TiN(001)/a-SiO2/TiN(001) (+1.7 O/nm²), Ti on Si's site (2.1 Å into the amorphous SiO2 from the electrode's outer plane; nearest its centre are Ti at 0.0 Å, O at 1.9 Å and O at 1.9 Å) in a stack by PBEsol on r2SCAN geometries (remark: atoms' shifts narrowly missed their lab check; one small model of the interface) -> initial-state ΔBE(O 1s) due to the defect (single atom, lower ΔBE of 2 site types 1.9 Å from defect center) -0.95 eV, defect-induced O 1s core-level binding energy shift (initial-state approximation, single atom at 1.9 Å from the defect centre, higher-valued of 2 groups there) -0.23 eV, initial-state ΔBE(O 1s) due to the defect (single atom, lower ΔBE of 2 site types 2.0 Å from defect center) -0.89 eV, defect-induced O 1s core-level binding energy shift (initial-state approximation, single atom at 2.0 Å from the defect centre, higher-valued of 2 groups there) 0.49 eV, defect-induced N 1s core-level binding-energy shift without final-state effects, for an individual atom 2.1 Å from the defect centre 0.37 eV, defect-induced Si 2p core-level binding-energy shift without final-state effects, for an individual atom 2.6 Å from the defect centre -0.21 eV
Ir in Fm-3m, [1-12] step on the (110) surface, obtained from the unreconstructed stepped (11 9 -1) surface with single-layer steps and 11.1 Å terraces by LDA on rescaled PBEsol geometries (remark: rough, as it depends on the slab's thickness; such dipoles came out smaller than the few measured ones) -> step-induced dipole moment μ per edge repeat (μ > 0 lowers the work function) 0.010 D
a-In-Zn-O (cation ratio In:Zn = 5:1), O atom (bonded to 3 In and 1 Zn; 3.75 Å from the defect) at an O vacancy (charge 0; the missing O was bonded to 3 In and 1 Zn; nearest metals In at 2.0 Å, In at 2.2 Å, In at 2.5 Å, Zn at 3.3 Å and In at 3.5 Å) by LAK on r2SCAN geometries (remark: such values missed their lab check; a learned potential made the glass; it may ionize in a larger cell) -> ¹⁷O quadrupolar coupling constant C_Q 2.33 MHz
surface reaction Ru(dmpd)2* -> Ru(CH3C(CH2)CHC(CH2)CH2)(dmpd)* + H* over the (10-15) facet of Ru precovered with 5.9 CO per nm², 1.69 nm² cell, dmpd: 2,4-dimethylpentadienyl by r2SCAN+rVV10//rev-vdW-DF2 (remark: the same calculation in rev-vdW-DF2 missed its lab check on clean surfaces' barriers; it binds differently on the clean surface) -> ΔΔE_TS (covered − clean, each vs. gas phase) 0.84 eV